| Formula | Case | Theory | Result |
|---|---|---|---|
| gaseous PtF2⁻ | doublet, anion of: platinum difluoride | ωB97X-D3(BJ) | Hirshfeld charge on the Pt atom -0.15 e; Hirshfeld charge on each F atom -0.42 e; Hirshfeld spin population on the Pt atom 0.84; Hirshfeld spin population on each F atom 0.08 |
| gaseous Pt(C2H4)(CO)3⁺ | doublet, cation of: tricarbonyl(ethylene)platinum | ωB97X-D3(BJ) | Hirshfeld charge on the Pt atom 0.35 e; Hirshfeld charge on the ethylene ligand 0.18 e; least positive Hirshfeld charge on one carbonyl ligand 0.15 e; most positive Hirshfeld charge on one carbonyl ligand 0.16 e; Hirshfeld spin population on the Pt atom 0.42; Hirshfeld spin population on the ethylene ligand 0.21 |